| Formula | Space group | Case | Theory | Remark | Result |
|---|---|---|---|---|---|
| a free-standing (101) film of 6 cation layers cut from rutile (P42/mnm) TiO2 | - | 2×1 cell, with 1 NH3 taken up on each face per 50 Å² cell | one-shot HSE06 on r²SCAN+rVV10 orbitals and geometries | not checked against measurements; sensitive to the arrangement of H | ionisation potential shift relative to the clean slab (measured from the bulk valence band maximum, averaged over the two faces) -1.29 eV |
| HexSH adsorbed on hydroxylated monoclinic HfO2(-111), with 2.3 terminal OH and 2.3 bridging OH per nm² | - | coverage 0.76 per nm², intact | r²SCAN+rVV10 | not checked against measurements | adsorption energy (negative if bound) -1.44 eV |
| hydrogen transfer from Ti(NH)* to the N/Ti-terminated TiN(100) surface to give TiN* and H* | - | - | harmonic transition-state theory on RPBE//rev-vdW-DF2 | the barrier may be too low, as DFT didn't follow the whole path | decadic logarithm of the forward rate coefficient in s⁻¹ at 200 °C 4.8; decadic logarithm of the forward rate coefficient in s⁻¹ at 300 °C 6.0; decadic logarithm of the forward rate coefficient in s⁻¹ at 400 °C 6.9; log₁₀(k_−1/s⁻¹), reverse step, per site with θ = 1 for each reacting adsorbate, T = 300 °C 10.7 |
| a-Si$_3$N$_4$ (4.3 NH$_2$/nm², 4.3 NH/nm²) vs. a-SiO$_2$ (4.1 OH/nm²) | - | initial uptake of tricarbonyl(trimethylenemethane)ruthenium after the inhibitor (dimethylamino)trimethylsilane (100 Pa; a full layer wherever it stays), precursor at 10 Pa | transition-state theory on HSE06-D3(BJ)//r²SCAN+rVV10 (no better than guessing on published processes) | r2SCAN+rVV10 missed its lab check on sticking probabilities; first steps on ideal surfaces, not a film's selectivity; one patch of a glass that a learned potential made; the limits are for a further step that takes 1 s or no time; the reference surface relaxed to a lower form; the slab has a lower form; this approach missed its lab check on selectivity; uptake on SiO2 is rough | lower bound on log₁₀(r_Si$_3$N$_4$/r_SiO$_2$) at 150 °C 23.1; lower bound on log₁₀(r_Si$_3$N$_4$/r_SiO$_2$) at 250 °C 17.1; upper bound on log10(r_Si$_3$N$_4$/r_SiO$_2$) at 150 °C 30.4; upper bound on log10(r_Si$_3$N$_4$/r_SiO$_2$) at 250 °C 25.5 |
| La$_2$B$_3$Br | P$\bar{6}$m2 | - | r2SCAN meta-GGA | - | a 7.856 angstrom; length of lattice vector c 8.554 angstrom |
| bare WC(0001), ending in W | - | reaction Ru(EtCp)2 → C14H17Ru* + H* (by C-H scission; Ru(EtCp)2 = bis(ethylcyclopentadienyl)ruthenium) at a full inhibitor layer of aniline (bound by aniline → C6H6N* + ½ H2; 3.4 per nm²), 0.88 nm² cell | r²SCAN+rVV10 | an unconfirmed saddle; other bonds change too | Bader charge on the reacting W atom in the transition state 1.04 e; Bader charge on the reacting C atom in the transition state -0.25 e; Bader charge on the reacting H atom in the transition state -0.21 e |
| reaction Si(SiH$_3$)$_2$(OH)-SiH$_3$ + F⁻ (Si-Si cleavage, aqueous, Si cluster model) | - | 2 further explicit waters, etchant at 1 mol/L, associative path | DLPNO-CCSD(T)/CBS//B3LYP-D4 plus ωB97M-V/SMD solvation | this method missed its lab check | G(reactant complex) − G(separated reactants) at 25 °C 0.3 kJ/mol; activation free energy from the separated reactants to the first transition state (Si–F bond formation) at 25 °C 40.1 kJ/mol; G$_{rel}$ of the 1st intermediate (adduct, T = 25 °C, referenced to separated reactants) 25.7 kJ/mol; Gibbs free energy ΔG at 25 °C of the second transition state, in which the Si–Si bond breaks, referenced to infinitely separated reactants 54.6 kJ/mol; relative Gibbs energy ΔG of INT2 (bond cleaved, incoming group bound to the central atom, 25 °C, separated reactants as zero) 44.3 kJ/mol; G(product complex) − G(separated reactants) at 25 °C -66.5 kJ/mol |
| F/NH-terminated amorphous Si$_3$N$_4$ (4.3 F nm⁻², 4.3 NH nm⁻²) | - | reaction RuO4 → RuO3* + O* (with further changes of bonds, opening one of the surface's Si-N bonds), 1.16 nm² cell, gas at 10 Pa | transition-state theory on HSE06-D3(BJ)//r²SCAN+rVV10 | r2SCAN+rVV10 missed its lab check on sticking probabilities; a higher saddle may lie on the way; an unconfirmed saddle; an upper limit; its edge-sharing tetrahedra may be unusually reactive; one patch of a glass that a learned potential made; the slab has a lower form; with estimated vibrations | Arrhenius activation energy of the reaction from the adsorbed state at 250 °C 1.21 eV; log10 of the first-order rate constant for reaction of the adsorbed species, in s⁻¹, at 250 °C -0.5; decadic logarithm of the reverse reaction rate constant, k in s⁻¹, at 250 °C -14.1; log10 of the probability of reaction per gas-surface collision at 250 °C -10.7 |